Calculations on the (1 1 0) surface of orthorhombic CN2Ti3 (Cmcm, No. 63) (8.0 Å slab) with HSE06 yield a theoretical bandgap of 0.00 eV.
Calculations on the (1 0 0) surface of orthorhombic Pd2V (Immm, No. 71) (12.1 Å slab) with HISS yield a theoretical bandgap of 0.00 eV.
Calculations on the (0 0 1) surface of monoclinic AuSbSn4 (C2/c, No. 15) (11.8 Å slab) with HSE06 yield a theoretical bandgap of 0.00 eV.
Calculations on NbCoP (P-62m) with HSE06 yield a theoretical bandgap of 0.00 eV.
With PBEsol, we obtain for tetragonal Fe4MgMn2N2Zn (I4/mmm, No. 139) a theoretical bandgap of 0.00 eV.
With PBEsol+DMFT, we obtain for orthorhombic MnP4Sc2Ti3Zr2 (Cmm2, No. 35) a theoretical bandgap of 0.00 eV.
Calculations on orthorhombic NTiZr2 (Immm, No. 71) with HSE06 yield a theoretical bandgap of 0.00 eV.
Calculations on the (0 0 1) surface of monoclinic Si4TiV (C2/m, No. 12) (21.2 Å slab) with PBEsol yield a theoretical bandgap of 0.00 eV.
Calculations on monoclinic AsSe5Zr4 (C2/m, No. 12) with PBEsol yield a theoretical bandgap of 0.00 eV.
With HSE06, we obtain for the (0 1 0) surface of monoclinic AgInSTe (Cc, No. 9) (13.0 Å slab) a theoretical bandgap of 1.85 eV.
With BEEF-vdW, we obtain for the (11-20) surface of RuCoNi2 (P-6m2) (6.4 Å film) a theoretical bandgap of 0.00 eV.
Calculations on tetragonal CuNi4 (I4/m, No. 87) with HSE12s yield a theoretical bandgap of 0.00 eV.
With PBEsol, we obtain for tetragonal CuPt2Ti (P4/mmm, No. 123) a theoretical bandgap of 0.00 eV.
With HISS, we obtain for the (1 0 0) surface of orthorhombic calcium metaplumbate (11.8 Å slab) a theoretical bandgap of 2.13 eV.
With WC, we obtain for the (1 1 0) surface of tetragonal In2TaTi3 (P4/mmm, No. 123) (7.0 Å slab) a theoretical bandgap of 0.00 eV.
Calculations on the (110) surface of ZrPtIn (F-43m) (6.7 Å film) with r2SCAN yield a theoretical bandgap of 0.00 eV.